First-principles data

Co1 Cu2 Sc4 Zn1 (#166) was studied in r2SCAN meta-GGA, where its energy width ΔE of the hyperbolic window equals 0.00 eV and its mean imaginary part of the interband dielectric function from 800 to 2500 nm equals 29.
Within r2SCAN meta-GGA, Fe3 Mn5 (#65) is found to have an energy width ΔE of the hyperbolic window of 0.00 eV and a mean imaginary part of the interband dielectric function from 800 to 2500 nm of 37.
Within r2SCAN meta-GGA, Au4 Bi3 Ga2 (#12) is found to have an energy width ΔE of the hyperbolic window of 0.00 eV and a mean imaginary part of the interband dielectric function from 800 to 2500 nm of 67.
ordered LaGe0.5Si1.5 (#44) was studied in r2SCAN meta-GGA, where its energy width ΔE of the hyperbolic window equals 0.00 eV and its mean imaginary part of the interband dielectric function from 800 to 2500 nm equals 37.
Within r2SCAN meta-GGA, Au3 Cu2 La2 (#63) is found to have an energy width ΔE of the hyperbolic window of 0.00 eV and a mean imaginary part of the interband dielectric function from 800 to 2500 nm of 44.
Within r2SCAN meta-GGA, Pt3 Sn2 (#63) is found to have an energy width ΔE of the hyperbolic window of 0.00 eV and a mean imaginary part of the interband dielectric function from 800 to 2500 nm of 24.
Within r2SCAN meta-GGA, B2 Rh3 Y1 (#191) is found to have an energy width ΔE of the hyperbolic window of 0.00 eV and a mean imaginary part of the interband dielectric function from 800 to 2500 nm of 32.
Within r2SCAN meta-GGA, Al3 La1 Ru2 (#63) is found to have an energy width ΔE of the hyperbolic window of 0.00 eV and a mean imaginary part of the interband dielectric function from 800 to 2500 nm of 42.